DFT results

DFT-r2SCAN predicts that FePdF₆ (R3̄) has an electronic DOS in a window of about ±0.2 eV centered on the Fermi energy of 0.382 states/eV per atom, a spin polarisation near the Fermi level of -100 % and a largest atomic spin magnetic moment of 4.111 Bohr magnetons. DFT-PBEsol gives TiCrAl6 (P4/mmm) an electronic DOS in a window of about ±0.2 eV centered on the Fermi energy of 0.496 states/eV per atom, a spin polarisation near the Fermi level of 12.01 %, a largest atomic spin magnetic moment of 1.747 Bohr magnetons, a MAE per atom (> 0 for easy axis) of 0.000 meV atom⁻¹, a magnetocrystalline anisotropy energy density (positive for an easy axis) of -0.004 MJ/m³ and a M_orb for the most magnetic atomic species of -0.010 Bohr magnetons. DFT-r2SCAN gives CrVZrN3 (P3m1) an electronic DOS in a window of about ±0.2 eV centered on the Fermi energy of 0.383 states/eV per atom, a spin polarisation near the Fermi level of 4.30 % and a largest atomic spin magnetic moment of 2.353 Bohr magnetons. WC predicts that Co₂Pd₂GeSi (P4mm) has an electronic DOS in a window of about ±0.2 eV centered on the Fermi energy of 1.240 states/eV per atom, a spin polarisation near the Fermi level of -64.96 % and a largest atomic spin magnetic moment of 0.814 Bohr magnetons.